Computed values

When gaseous WEtCl5 (name: pentachloro(ethyl)tungsten) is calculated with binary-encounter-Bethe (BEB) theory on Hartree-Fock orbitals with an ωB97M-V threshold (remark: not checked against measurements; Hartree-Fock's electronic state may differ from DFT's), the electron-impact total ionization cross section (TICS) at 70 eV is 24.1 Å², the electron-impact total ionization cross section (TICS) at 100 eV is 23.3 Å², the electron-impact total ionization cross section (TICS) at 200 eV is 18.4 Å², the electron-impact total ionization cross section (TICS) at 500 eV is 10.7 Å² and the electron-impact total ionization cross section (TICS) at 1000 eV is 6.44 Å².
We ran binary-encounter-Bethe (BEB) theory on Hartree-Fock orbitals with an ωB97M-V threshold on gaseous BCl(OMe) (name: chloro(methoxo)boron) (remark: not checked against measurements) and found that its electron-impact total ionization cross section (TICS) at 70 eV is 8.86 Å², its electron-impact total ionization cross section (TICS) at 100 eV is 8.72 Å², its electron-impact total ionization cross section (TICS) at 200 eV is 7.01 Å², its electron-impact total ionization cross section (TICS) at 500 eV is 4.15 Å² and its electron-impact total ionization cross section (TICS) at 1000 eV is 2.52 Å².
When gaseous PH(tBu) (name: (tert-butyl)hydridophosphorus) is calculated with binary-encounter-Bethe (BEB) theory on Hartree-Fock orbitals with an ωB97M-V threshold (remark: not checked against measurements), the electron-impact total ionization cross section (TICS) at 70 eV is 14.6 Å², the electron-impact total ionization cross section (TICS) at 100 eV is 14.0 Å², the electron-impact total ionization cross section (TICS) at 200 eV is 10.8 Å², the electron-impact total ionization cross section (TICS) at 500 eV is 6.24 Å² and the electron-impact total ionization cross section (TICS) at 1000 eV is 3.75 Å².
We ran binary-encounter-Bethe (BEB) theory on Hartree-Fock orbitals with an ωB97M-V threshold on gaseous CoS (name: cobalt monosulfide) (remark: not checked against measurements; Hartree-Fock's electronic state may differ from DFT's) and found that its electron-impact total ionization cross section (TICS) at 70 eV is 6.74 Å², its electron-impact total ionization cross section (TICS) at 100 eV is 6.42 Å², its electron-impact total ionization cross section (TICS) at 200 eV is 5.12 Å², its electron-impact total ionization cross section (TICS) at 500 eV is 3.14 Å² and its electron-impact total ionization cross section (TICS) at 1000 eV is 1.96 Å².